DFT results

## orthorhombic O₆Pb₂SbTa (Pmm2)
rev-vdW-DF2 results
heat of formation: -1.84 eV atom⁻¹

## cubic KCuCl₃ (potassium copper trichloride) (Pm3̄m)
revPBE+D3(BJ) results
remark: doubtful: it includes the strain energy of another functional's geometry
heat of formation: -1.21 eV atom⁻¹
observed: KCuCl3 (P21/c): formation enthalpy -667 kJ/mol (single crystal, 298.15 K)

## orthorhombic GeMg₂Na₂Se (Pmm2)
GGA-PBEsol results
heat of formation: -0.37 eV atom⁻¹

## orthorhombic europium titanium germanide (EuTiGe₂) (Cmmm)
PBE+U results
heat of formation: -0.45 eV atom⁻¹

## PbSi5 (P2/m)
GGA-PBE results
heat of formation: 0.21 eV atom⁻¹

## monoclinic Cd-Al compound CdAl₅ (P2/m)
MACE-MPA-0 (machine-learned potential) results
heat of formation: 0.08 eV atom⁻¹

## monoclinic niobium rhenium silicide (NbReSi₄) (C2/m)
GGA-PBE results
heat of formation: -0.43 eV atom⁻¹

## hexagonal zirconium lithium aluminum carbide (Zr₄LiAlC₂) (P6̄m2)
GGA-PBE results
heat of formation: -0.54 eV atom⁻¹